r2SCAN+rVV10//rev-vdW-DF2 run on RuCl2(CO)3* + B* → RuCl(CO)3* + BCl* on Ru(0001) predosed to 23.9 B per nm², 1.59 nm² cell (remark: the same calculation in rev-vdW-DF2 missed its lab check on clean surfaces' barriers; an adsorbed state may be short-lived; the barrier may be too high, as the path starts above the reactants' lowest state; the surface itself rearranges; the layer rearranges into a higher form than its reference, and a lower one may exist; the search may have missed a lower arrangement of the layer) finished: activation energy Ea (reference: reactants adsorbed separately) = 2.13 eV
r2SCAN on HSE06 geometries run on α-Al2O3 (space group R-3c), substitutional Rh on the Al site, charge -1, spin 1/2, about C1 symmetry, nucleus: Rh with 6 O at 2.03 to 2.21 Å, part of the defect and with the most spin (remark: transition-metal guests' couplings missed their lab check; the orbital term is left out, and may be large) finished: Fermi contact hyperfine coupling of ¹⁰³Rh = 65.1 MHz, anisotropic ¹⁰³Rh hyperfine constant b (A∥ = a + 2b) = -25.7 MHz
DD-PBE0 on HSE06 geometries run on zincite (ZnO), substitutional Mg on the Zn site complexed with substitutional Cu on the Zn site, charge +1, spin 1, about C1 symmetry, nucleus: Mg with 4 O at 1.95 to 1.97 Å, part of the defect, 3.29 Å from the atom with the most spin (remark: the isotropic part lacks core polarization) finished: A_iso(²⁵Mg) = 0.38 MHz, b(²⁵Mg) = (A∥ − a)/2 = -0.11 MHz
a mean-field microkinetic model on r2SCAN+rVV10//rev-vdW-DF2 (worse than guessing on published processes) run on thermally activated ALD of Mo on molybdenum (321) with a MoO2(2,4-pentanedionate)2 half-cycle followed by the SiH4 half-cycle, doses: 10 Pa for 2 s then 100 Pa for 10 s, with 5 s purges, acac: acetylacetonate (remark: this model missed its lab check; every site acts as a step edge in the model; the precursor already loosens a ligand as it lands; the model has no sink for the precursor's carbon, so any that stays limits growth; saturation is unsure, as dense layers rebuild the surface; no growth of Mo, with solid SiO2 favoured; that may be false, as this functional puts deposition too far uphill) finished: net Mo gain per ALD cycle at a substrate temperature of 200 °C = 0.00 atoms/nm²